At the DFT (r2SCAN) level, a neutral Hf vacancy in HfSeH2 (R3m) (32-atom cell) (remark: doubtful) shows a total spin magnetic moment of the cell of 0.444 μB and a largest single-site spin moment (m$_{max}$) of 0.140 μB. At the DFT (r2SCAN) level, tin on the cadmium site (Sn$_{Cd}$) in Ba$_{2}$Cd (I4/mmm) (substituted fraction x = 1/9) shows a density of states within about 0.4 eV of the Fermi energy of 0.936 states/eV per atom. According to DFT (r2SCAN), In$_{4}$Ga$_{3}$BSb$_{8}$ (P3m1) has a density of states within about 0.4 eV of the Fermi energy of 0.067 states/eV per atom and an E$_{mix}$ (ref. InBSb$_{2}$ and InGaSb$_{2}$, both P3m1) of -1.407 meV atom⁻¹. At the HISS level, a neutral lanthanum antisite on the aluminum site (La$_{Al}$) (4-fold site) in LaGaAl$_{3}$ (I4mm) (calculated in a cell of 45 atoms) shows a density of states within about 0.4 eV of the Fermi energy of 0.377 states/eV per atom. At the hybrid DFT (HSE06) level, boron on the carbon site (B$_{C}$) (site 2 of 2) in Ti$_{5}$C$_{4}$N (R$\bar{3}$m) (substituted fraction x = 1/16) shows a substitutional energy of 1.17 eV. At the DFT-PBEsol level, Ti substituting for Si in A15 Mo3Si (Pm-3n) (1 in 8) shows a substitutional energy of 1.38 eV. At the DFT (r2SCAN) level, Co2Pd2Ni5 (C2/m) shows a calculated electronic band gap of 0.00 eV. At the hybrid DFT (HSE06) level, a CsAuSe$_{3}$(0 0 1) slab (C2/c) (film thickness 10.6 Å) shows a calculated direct band gap of 2.532 eV. At the r2SCAN+rVV10 level, CdHg$_{3}$Ge$_{2}$Te$_{8}$ (C2) (remark: doubtful: it includes the strain energy of another functional's geometry) shows an E$_{mix}$ (ref. Hg$_{2}$GeTe$_{4}$ and Cd$_{2}$GeTe$_{4}$, both I$\bar{4}$2m) of 0.614 meV atom⁻¹. According to DFT-PBEsol, a neutral P vacancy (site 3 of 6) in Al7P6As (R3m) (56-atom cell, from the pure elements) has an E$_{form}$ of 3.92 eV. At the DFT (r2SCAN) level, the (010) surface of PbSnSTe (Cm) (4.3 Å film) shows a surface energy of 0.17 J/m^2. At the hybrid DFT (HSE06) level, a neutral Fe-on-Sr antisite in LiSr2Fe2N3 (C2/c) (32-atom cell, from the pure elements) (remark: doubtful: it includes the strain energy of another functional's geometry) shows an E$_{form}$ of 3.41 eV. At the DFT (r2SCAN) level, germanium on the iron site (Ge$_{Fe}$) (site 1 of 2) in 6H-BaFeO$_{3}$ (P6$_{3}$/mmc) (substituted fraction x = 1/6) shows a lattice parameter a of 5.643 Å, a cell parameter along the c axis of 13.77 Å, a ⟨d$_{NN}$⟩ (dopant site, 6-fold coordination) of 1.928 Å and a relative variation of the volume per atom of 1.407 %. At the hybrid DFT (HSE06) level, a GaSn$_{2}$Sb(1 1 0) slab (I$\bar{4}$2d) (film thickness 4.5 Å) shows a calculated electronic band gap of 0.00 eV. According to hybrid DFT (HSE06), CoPt$_{3}$Ni$_{2}$ (C2/m) has a net magnetic moment μ of 0.90 μB/atom. At the DFT (r2SCAN) level, a neutral aluminum antisite on the gallium site (Al$_{Ga}$) (site 2 of 3) in InGa$_{3}$Al$_{3}$Sb$_{7}$ (Imm2) (calculated in a cell of 28 atoms) shows a calculated maximum gap around the Fermi energy of 0.878 eV and a calculated electronic gap between occupied and empty levels of 0.878 eV. At the PET-OMAD-S (machine-learned potential) level, LaY$_{3}$S$_{6}$ (P2$_{1}$/m) shows a cell volume per atom of 23.4 A^3/atom. At the hybrid DFT (HSE06) level, Cs$_{2}$Ti$_{2}$TeSe$_{3}$ (P1) shows a formation energy of -1.36 eV/atom. At the DFT-PBEsol level, an americium(III) oxychloride(1 0 1) slab (P4/nmm) (film thickness 13.6 Å) (remark: doubtful) shows an electron work function of 4.25 eV. According to r2SCAN+SOC, a Hf$_{3}$TaRh$_{2}$(1 1 0) slab (P4/mmm) (film thickness 4.6 Å) has a density of states within about 0.2 eV of the Fermi energy of 0.802 states/eV per atom. At the DFT (r2SCAN) level, BaS$_{6}$ (C2/c) shows a cell volume per atom of 27.8 A^3/atom. According to HSEsol, AgCo$_{2}$NiF$_{8}$ (Cmmm) (remark: not the ground state) has a calculated electronic band gap of 0.00 eV. At the DFT-PBEsol level, LaYScAlO6 (R3) shows a stiffness matrix element C33 of 240.4 GPa, a stiffness matrix element C44 of 54.14 GPa, a frequency of the highest optical mode at Γ in the computed cell of 663.9 1/cm, an E$_{mix}$ (ref. LaSc$_{2}$AlO$_{6}$ and LaY$_{2}$AlO$_{6}$, both R3) of 51.30 meV atom⁻¹, a Poisson's ratio (Hill) of 0.300 and a v$_{L}$ (polycrystal) of 6.806 km s⁻¹. According to DFT-PBEsol, a (11-20) film of TiSe (about 8 Å thick, with S for the outermost Se) has a calculated electronic band gap of 0.00 eV.